Simulation summary

When beryllium substituting for aluminum adjacent to hafnium substituting for aluminum (BeAl–HfAl) in aluminium nitride (charge +1, C1 symmetry, atom: the defect's Be, with 3 N as neighbours) is calculated with RPBE at r2SCAN's lattice, the Einstein wavenumber ν̃_E in the stiffest direction with the remaining atoms held fixed is 686 cm⁻¹.
We ran r²SCAN on Sn on Ge's site next to interstitial F in zinc-blende SiGe (F-43m) (an ordered alloy, charge -1, C3v symmetry, atom: the defect's F, with 1 Si as neighbours) (remark: may depend on the cell's size and k-points) and found that its Einstein wavenumber ν̃_E in the stiffest direction with the remaining atoms held fixed is 341 cm⁻¹, its middle principal Einstein frequency of the atom with the rest of the lattice held fixed is 252 cm⁻¹ and its lowest vibrational wavenumber from the single-atom partial Hessian (all other atoms frozen) is 251 cm⁻¹.
When nitrogen substituting for oxygen adjacent to an oxygen monovacancy (NO–VO) in rhombohedral lanthanum aluminium oxide (R-3c) (charge +3, C1 symmetry, atom: the defect's N, with 1 O, 2 Al and 4 La as neighbours) is calculated with r²SCAN, the Einstein wavenumber ν̃_E in the stiffest direction with the remaining atoms held fixed is 645 cm⁻¹, the middle principal Einstein frequency of the atom with the rest of the lattice held fixed is 488 cm⁻¹ and the lowest vibrational wavenumber from the single-atom partial Hessian (all other atoms frozen) is 294 cm⁻¹.
We ran HSE06 at r2SCAN's lattice on magnesium substituting for gallium (MgGa) in beta-gallium sesquioxide (charge -1, at a 6-fold site of Ga, Cs symmetry, atom: the defect's Mg, with 6 O as neighbours) and found that its Einstein wavenumber ν̃_E in the stiffest direction with the remaining atoms held fixed is 390 cm⁻¹.
When fluorine substituting for arsenic (FAs) in gallium monoarsenide (charge +2, C2v symmetry, atom: the defect's F, with 2 Ga as neighbours) is calculated with PBEsol at r2SCAN's lattice, the Einstein frequency along the stiffest axis (all other atoms fixed, 64-site supercell, single k-point) is 225 cm⁻¹.
We ran r²SCAN on B on Be's site next to B on Be's site in wurtzite BeO (P63mc) (charge 0, C1 symmetry, atom: the defect's B with the shorter distance to its nearest O, with 3 O and 1 B as neighbours) and found that its Einstein wavenumber ν̃_E in the stiffest direction with the remaining atoms held fixed is 1000 cm⁻¹, its middle principal Einstein frequency of the atom with the rest of the lattice held fixed is 763 cm⁻¹ and its lowest vibrational wavenumber from the single-atom partial Hessian (all other atoms frozen) is 676 cm⁻¹.
When N on O's site next to Sn on In's site in bixbyite In2O3 (Ia-3) (charge 0, C1 symmetry, atom: the defect's N, with 1 Sn and 3 In as neighbours) is calculated with r²SCAN, the Einstein wavenumber ν̃_E in the stiffest direction with the remaining atoms held fixed is 675 cm⁻¹, the middle principal Einstein frequency of the atom with the rest of the lattice held fixed is 539 cm⁻¹ and the lowest vibrational wavenumber from the single-atom partial Hessian (all other atoms frozen) is 493 cm⁻¹.
We ran RPBE on magnesium substituting for boron adjacent to a nitrogen antisite on the boron site (MgB–NB) in h-boron nitride (P63/mmc) (at the measured lattice, charge +1, C1 symmetry, atom: the defect's N, with 3 N as neighbours) and found that its Einstein wavenumber ν̃_E in the stiffest direction with the remaining atoms held fixed is 1167 cm⁻¹.
We ran r²SCAN on N on O's site next to Si on Al's site in alpha-Al2O3 (R-3c) (charge +1, C1 symmetry, atom: the defect's N, with 1 Si and 3 Al as neighbours) and found that its Einstein wavenumber ν̃_E in the stiffest direction with the remaining atoms held fixed is 732 cm⁻¹, its middle principal Einstein frequency of the atom with the rest of the lattice held fixed is 595 cm⁻¹ and its lowest vibrational wavenumber from the single-atom partial Hessian (all other atoms frozen) is 455 cm⁻¹.
We ran r²SCAN on carbon substituting for oxygen adjacent to lanthanum substituting for hafnium (CO–LaHf) in m-hafnium(IV) oxide (charge 0, at a 4-fold site of O, C1 symmetry, atom: the defect's C, with 1 O, 3 Hf and 1 La as neighbours) and found that its Einstein wavenumber ν̃_E in the stiffest direction with the remaining atoms held fixed is 805 cm⁻¹, its middle principal Einstein frequency of the atom with the rest of the lattice held fixed is 786 cm⁻¹ and its lowest vibrational wavenumber from the single-atom partial Hessian (all other atoms frozen) is 447 cm⁻¹.
We ran PBEsol at r2SCAN's lattice on scandium substituting for silicon adjacent to a silicon antisite on the carbon site (ScSi–SiC) in 4H-carborundum (P63mc) (4H polytype, charge +4, Cs symmetry, atom: the defect's Si, with 4 C, 1 Sc and 3 Si as neighbours) (remark: further local modes may be missing) and found that its Einstein wavenumber ν̃_E in the stiffest direction with the remaining atoms held fixed is 566 cm⁻¹.
When nitrogen substituting for oxygen adjacent to tantalum substituting for zirconium (NO–TaZr) in baddeleyite (zirconium(IV) oxide) (charge -1, at a 4-fold site of O, C1 symmetry, atom: the defect's N, with 1 Ta, 3 Zr and 1 O as neighbours) is calculated with r²SCAN, the Einstein wavenumber ν̃_E in the stiffest direction with the remaining atoms held fixed is 641 cm⁻¹, the middle principal Einstein frequency of the atom with the rest of the lattice held fixed is 531 cm⁻¹ and the lowest vibrational wavenumber from the single-atom partial Hessian (all other atoms frozen) is 477 cm⁻¹.
We ran r²SCAN on a vacancy of Zr next to interstitial H in ZrSiO4 (I41/amd) (charge -1, C1 symmetry, atom: the defect's O, with 1 O, 1 Si and 1 Zr as neighbours) and found that its Einstein wavenumber ν̃_E in the stiffest direction with the remaining atoms held fixed is 691 cm⁻¹, its middle principal Einstein frequency of the atom with the rest of the lattice held fixed is 609 cm⁻¹ and its lowest vibrational wavenumber from the single-atom partial Hessian (all other atoms frozen) is 319 cm⁻¹.
We ran r²SCAN on oxygen substituting for sulfur adjacent to phosphorus substituting for sulfur (OS–PS) in 2H-moly disulfide (P63/mmc) (2H polytype, at the measured lattice, charge -1, C3v symmetry, atom: the defect's O, with 3 Mo as neighbours) and found that its Einstein wavenumber ν̃_E in the stiffest direction with the remaining atoms held fixed is 523 cm⁻¹, its middle principal Einstein frequency of the atom with the rest of the lattice held fixed is 466 cm⁻¹ and its lowest vibrational wavenumber from the single-atom partial Hessian (all other atoms frozen) is 463 cm⁻¹.
When La on Hf's site next to interstitial H in HfZrO4 (Pc) (polar orthorhombic phase, Hf and Zr in alternate (001) planes, charge -2, C1 symmetry, atom: the defect's H, with 1 Zr, 1 Hf, 5 O and 1 La as neighbours) is calculated with r²SCAN, the Einstein wavenumber ν̃_E in the stiffest direction with the remaining atoms held fixed is 1461 cm⁻¹, the middle principal Einstein frequency of the atom with the rest of the lattice held fixed is 1129 cm⁻¹ and the lowest vibrational wavenumber from the single-atom partial Hessian (all other atoms frozen) is 1105 cm⁻¹.
We ran r²SCAN on gold on a lattice site adjacent to lithium at an interstitial site (Au_Si–Li_i) in elemental silicon (charge 0, C3v symmetry, atom: the defect's Li, with 9 Si and 1 Au as neighbours) (remark: the ground state's spin is unsure) and found that its Einstein wavenumber ν̃_E in the stiffest direction with the remaining atoms held fixed is 440 cm⁻¹, its middle principal Einstein frequency of the atom with the rest of the lattice held fixed is 391 cm⁻¹, its lowest vibrational wavenumber from the single-atom partial Hessian (all other atoms frozen) is 390 cm⁻¹ and its Einstein frequency along the stiffest axis (all other atoms fixed, 64-site supercell, single k-point) is 438 cm⁻¹.